Crystal; Case; Functional; Remark; Result
non-crystalline ZrO₂ layer over a non-crystalline Al₂O₃ underlayer; "O vacancy (charge 0; 0.9 Å into the amorphous Al2O3 from the interface; nearest its centre are Al at 1.9 Å, Zr at 2.3 Å and O at 2.4 Å) in a stack"; PBEsol on HSE06 geometries; "atoms' shifts narrowly missed their lab check; one small model of the interface; includes a wider rearrangement of the stack"; "initial-state ΔBE(O 1s) due to the defect (single atom, highest ΔBE of 3 site types 3.4 Å from defect center) 0.56 eV; initial-state Zr 3d binding energy shift due to the defect, for a single atom 3.4 Å from the defect centre 0.32 eV; initial-state Zr 3d binding energy shift due to the defect, for a single atom 3.5 Å from the defect centre -0.10 eV; initial-state O 1s binding energy shift due to the defect, for a single atom 3.5 Å from the defect centre -0.01 eV; initial-state Al 2p binding energy shift due to the defect, for a single atom 3.5 Å from the defect centre 0.32 eV"
non-crystalline Al₂O₃ layer over a non-crystalline In₃GaZn₂O₈ underlayer; "O vacancy (charge 0; 6.8 Å into the amorphous In3GaZn2O8 from the interface; nearest its centre are O at 1.5 Å, Zn at 1.6 Å and Zn at 2.0 Å) in a stack"; PBEsol on HSE06 geometries; "atoms' shifts narrowly missed their lab check; one small model of the interface; includes a wider rearrangement of the stack; atoms move off their sites"; "defect-induced O 1s core-level binding energy shift (initial-state approximation, single atom at 3.0 Å from the defect centre, lower-valued of 2 groups there) -0.52 eV; defect-induced O 1s BE shift without final-state effects (one atom 3.0 Å from the defect center, higher signed value of the 2 site types there) -0.09 eV; initial-state O 1s binding energy shift due to the defect, for a single atom 3.1 Å from the defect centre -0.09 eV; initial-state In 3d binding energy shift due to the defect, for a single atom 3.2 Å from the defect centre 0.06 eV; defect-induced O 1s core-level binding energy shift (initial-state approximation, single atom at 3.3 Å from the defect centre, lower-valued of 2 groups there) -0.12 eV; defect-induced O 1s BE shift without final-state effects (one atom 3.3 Å from the defect center, higher signed value of the 2 site types there) 0.14 eV"
non-crystalline HfO₂ layer over a non-crystalline SiO₂ underlayer; "O vacancy with added H (charge +1; at the interface; nearest its centre are H at 0.0 Å, Si at 1.5 Å and Hf at 2.3 Å) in a stack"; PBEsol on HSE06 geometries; "atoms' shifts narrowly missed their lab check; one small model of the interface"; "average initial-state O 1s BE shift due to the defect for the 2 atoms in the lower-valued of 2 groups 3.6 Å from its center 0.18 eV; defect-induced O 1s BE shift without final-state effects (one atom 3.6 Å from the defect center, higher signed value of the 2 site types there) 0.34 eV; initial-state Hf 4f binding energy shift due to the defect, for a single atom 3.6 Å from the defect centre 0.05 eV"
GeO2 on Ge(001) (model 2); "Ge dangling bond (backed by two O and one Ge) with added F (charge 0; 1.7 Å into the amorphous GeO2 from the interface; nearest its centre are F at 0.9 Å, Ge at 0.9 Å and O at 2.1 Å) in a stack"; PBEsol on HSE06 geometries; "atoms' shifts narrowly missed their lab check; one small model of the interface"; "defect-induced O 1s core-level binding energy shift (initial-state approximation, single atom at 3.3 Å from the defect centre, lower-valued of 2 groups there) -0.15 eV; defect-induced O 1s BE shift without final-state effects (one atom 3.3 Å from the defect center, higher signed value of the 2 site types there) -0.03 eV; initial-state O 1s binding energy shift due to the defect, for a single atom 3.4 Å from the defect centre 0.02 eV; change in O 1s binding energy on introducing the defect (initial-state model, 2-atom average at 3.5 Å from the defect centre) -0.10 eV; initial-state Ge 2p binding energy shift due to the defect, for a single atom 3.5 Å from the defect centre -0.10 eV; defect-induced O 1s core-level binding energy shift (initial-state approximation, single atom at 3.7 Å from the defect centre, lower-valued of 2 groups there) -0.16 eV"
amorphous Al2O3 on β-Ga2O3(-201); "O vacancy (charge 0; 4.4 Å into the amorphous Al2O3 from the interface; nearest its centre are Al at 1.7 Å, Al at 1.9 Å and Al at 1.9 Å) in a stack"; PBEsol on HSE06 geometries; "atoms' shifts narrowly missed their lab check; one small model of the interface; the glass has partly ordered"; "change in O 1s binding energy on introducing the defect (initial-state model, 2-atom average at 2.8 Å from the defect centre) 0.00 eV; initial-state O 1s binding energy shift due to the defect, for a single atom 2.9 Å from the defect centre 0.14 eV; initial-state Al 2p binding energy shift due to the defect, for a single atom 3.0 Å from the defect centre 0.03 eV; initial-state Al 2p binding energy shift due to the defect, for a single atom 3.1 Å from the defect centre 0.05 eV; change in O 1s binding energy on introducing the defect (initial-state model, 2-atom average at 3.4 Å from the defect centre) 0.01 eV; defect-induced Al 2p core-level binding energy shift (initial-state approximation, single atom at 3.6 Å from the defect centre, lower-valued of 2 groups there) 0.00 eV"